{"formula": "ScNiAlO4", "sg": "Imma", "case": "neutral O vacancy (2-fold site), 28-atom cell", "xc": "N12", "remark": "not the ground state; doubtful: the moment doesn't fit the electron count, so bands are partly filled on this k-mesh", "theoretical maximum gap around the Fermi energy [eV]": 0.516, "theoretical HOMO-LUMO energy gap ΔE_HL [eV]": 0.000}
{"formula": "TaMoWReSe8", "sg": "Pmm2, #25", "xc": "rVV10", "E_form [eV/atom]": -0.47}
{"formula": "Pt2Cu5Ge", "sg": "Pbam, #55", "case": "neutral Cu-on-Pt antisite (CuPt), calculated in a cell of 32 atoms", "xc": "r2SCAN+SOC", "N(E) within ~0.4 eV of E_F [states/eV per atom]": 0.325}
{"formula": "TaNb2Mo3", "sg": "Amm2, #38", "xc": "WC", "N(E) within ~0.2 eV of E_F [states/eV per atom]": 0.655}